Simulation summary

## tetragonal HfCu (P4/nmm)
r2SCAN meta-GGA results
ε2^inter(3 eV): 18
ε2^inter(5 eV): 9.0

## orthorhombic Cs2InAs (Amm2)
r²SCAN+rVV10 results
As NQCC (absolute value): 26.0 MHz
maximum arsenic nuclear quadrupole resonance (NQR) frequency: 13.6 MHz

## orthorhombic BaAuZn2 (Cmcm)
r2SCAN meta-GGA results
atomic volume: 24.7 Å³/atom

## monoclinic Ba3SbP (P2_1/c)
r²SCAN+rVV10 results
nearest-neighbour bond length d(Ba–P): 3.12 Å
nearest-neighbour bond length d(Ba–Sb): 3.47 Å